DFT results

SnSb3Te6, substitutional chlorine impurity at the tellurium site (site 3 of 6) in a sheet, sublattice concentration 1/12 by hybrid DFT (HSE06) (remark: doubtful) -> WF 5.0 eV
SnPt2Y, (10-10) film, thickness of about 12 Å, with substitution of the outermost Pt by Au by DFT-PBEsol -> mean nearest-neighbour (NN) spacing 2.762 Å, thickness t measured between outermost atomic centres 10.45 Å, substituent–host NN distance in the slab 2.775 Å
double perovskite NbAlSr2O6, substitutional calcium impurity at the niobium site, sublattice concentration 1/4 by DFT-PBEsol (remark: doubtful: the moment doesn't fit the electron count, so bands are partly filled on this k-mesh) -> net spin magnetic moment per cell 2.778 μB, largest atomic spin magnetic moment 0.230 μB
CuCsAs (010) (C2/m), t_film = 6.2 Å by r²SCAN+SOC (remark: doubtful: it includes the strain energy of another functional's geometry) -> γ_surf 0.5 J/m²
delta-Ni2Al3, substitutional silver impurity at the nickel site, sublattice concentration 1/12 by OFR2 (remark: doubtful: it includes the strain energy of another functional's geometry) -> substitution energy 1.6 eV
Zn2Ni2Ca3Sb4 (P-3m1), substitutional copper impurity at the zinc site, sublattice concentration 1/6 by optPBE-vdW -> DOS near E_F (about ±0.4 eV) 0.566 states/eV per atom
Zr3Hf2ScN6 (C2/m) by PET-OMAD-S (machine-learned potential) -> lowest Γ-point phonon frequency excluding acoustic modes (imaginary reported as negative) 124.1 1/cm
Sn2PtS4Se2 (Cm), sheet, 2 layers by r²SCAN+D3(BJ) (remark: doubtful) -> valence band maximum below the vacuum level 6.3 eV
Mo4Se5Te3 (Pm), neutral tellurium vacancy (site 2 of 3), 24-atom host supercell by hybrid DFT (HSE06) -> theoretical widest DOS gap near the Fermi level E_F 0.559 eV, theoretical ε(lowest unoccupied) − ε(highest occupied) 0.559 eV
Co6TaZrSc4 (I4/mmm) by DFT-PBEsol -> bulk modulus B_0 137 GPa
PtCuCaO4 (Imma), neutral copper vacancy, 28-atom host supercell by LDA+U -> net spin magnetic moment per cell 1.066 μB, largest atomic spin magnetic moment 0.590 μB
1T'-TaTe2, substitutional lanthanum impurity at the tantalum site (site 1 of 2), sublattice concentration 1/9 by DFT (r2SCAN) -> DOS near E_F (about ±0.4 eV) 0.482 states/eV per atom